Simulation summary

Task: estimate the GGA-PBEsol result for Mn4GaC2As (P-6m2, No. 187) (spins ferromagnetic).
Answer: total magnetic moment per atom 0.81 μ_B/atom

Task: estimate the r²SCAN result for Zr3Se (Cmcm, No. 63).
Answer: atomic volume 20.8 Å^3/atom

Task: estimate the MACE-MPA-0 (machine-learned potential) result for RuAu6Al (P4/mmm, No. 123) (remark: doubtful: it relaxed to a cell whose proportions differ from the given one's by over 8%).
Answer: bulk modulus K 135 GPa

Q: What does GGA-PBEsol give for Ag2Zn2F7 (C2/m, No. 12)?
A: The E_form is -1.63 eV/atom.

Task: estimate the LDA result for TaReTe4 (Pmma).
Answer: CBM effective mass 0.49 mₑ

Task: estimate the optPBE-vdW result for Cu2ZnSiO2Se2 (Fmm2, No. 42) (at 8 GPa).
Answer: electronic density of states near the Fermi level (within about 0.2 eV) 0.169 states/eV per atom

Q: What does WC give for Hf2Mn4Al3 (P-3m1, No. 164) (no spin)?
A: The electronic density of states near the Fermi level (within about 0.4 eV) is 1.264 states/eV per atom and the ΔE vs. FM start is 91.73 meV per Mn atom.

Task: estimate the r²SCAN+SOC result for Ni3Pd2Cu (P-3m1, No. 164) (at 3 GPa).
Answer: calculated band gap 0.00 eV

Task: estimate the HSE result for Sr2TaNbN2O4 (P4bm).
Answer: calculated band gap 2.59 eV

Q: What does PET-OMat-S (machine-learned potential) give for Co2NiPd (P4/nmm)?
A: The lowest optical-branch frequency at the BZ center (negative for an imaginary mode) is 74.55 cm-1.

Q: What does r²SCAN give for Hf2MnS4 (C2/m, No. 12)?
A: The atomic volume is 19.1 Å^3/atom.

Task: estimate the GGA-PBEsol result for trirutile CuTa2O6 (-4.5% uniaxial strain along [110]) (remark: doubtful: the cell isn't fully relaxed).
Answer: calculated band gap 0.00 eV
In the lab, unstrained CuTa2O6 (phase not stated) shows a band gap of 2.4 eV.

Q: What does GGA-PBEsol give for Sc4WMn5 (P4/mmm)?
A: The calculated density is 7.072 g/cm^3, the mean nearest-neighbor separation is 2.672 Å, the lattice parameter a is 3.049 Å, the unit-cell edge length c is 16.13 Å and the ⟨dNN⟩ (Sc site, 8-fold coordination) is 2.728 Å.

Task: estimate the rSCAN result for NaBrF6 (R-3m, No. 166).
Answer: calculated band gap 4.28 eV

Q: What does r²SCAN+rVV10 give for Ni4Ag5 (I4/mmm, No. 139) (on the lattice of Ni4Cu5)?
A: The electronic density of states near the Fermi level (within about 0.2 eV) is 0.770 states/eV per atom.

Q: What does r²SCAN give for Hf5TaAlC3 (P3m1, No. 156)?
A: The E_form is -0.60 eV/atom.

Q: What does SOGGA give for Cd3STe2 (Imm2, No. 44) (-3% biaxial strain in the (001) plane) (remark: doubtful)?
A: The harmonic average of the effective mass of holes over crystal directions is 0.140 mₑ.

Q: What does GGA-PBEsol give for W2Ir3Co3 (P-6m2, No. 187) (+1.5% biaxial strain in the (11-20) plane)?
A: The electronic density of states near the Fermi level (within about 0.2 eV) is 0.729 states/eV per atom, the near-EF spin polarization is 12.24 %, the largest on-site spin moment is 0.616 μB, the total energy per atom referenced to zero strain is 11.65 meV per atom and the average in-plane stress (tensile positive) is 9.514 GPa.

Q: What does r²SCAN+D3(BJ) give for TaW3S4Se4 (Imm2, No. 44)?
A: The electronic density of states near the Fermi level (within about 0.4 eV) is 0.263 states/eV per atom.

Task: estimate the HSE result for In5Al3PSb7 (Pmm2) (remark: doubtful: it includes the strain energy of another functional's geometry).
Answer: E_form -0.24 eV/atom

Task: estimate the GGA-PBEsol result for Ag12In3Bi (Im-3m).
Answer: electronic density of states near the Fermi level (within about 0.4 eV) 0.299 states/eV per atom

Q: What does SevenNet-l3i5 (machine-learned potential) give for YLuAl2O6 (P4/mmm, No. 123)?
A: The atomic volume is 10.1 Å^3/atom.

Q: What does optPBE-vdW give for MnP-type PdSi (Pnma) (at 1.5 GPa)?
A: The electronic density of states near the Fermi level (within about 0.2 eV) is 0.256 states/eV per atom.

Task: estimate the LDA result for Sc4BiSe3 (Pmmm) (+2.4% uniaxial strain along [010]).
Answer: electronic density of states near the Fermi level (within about 0.2 eV) 0.599 states/eV per atom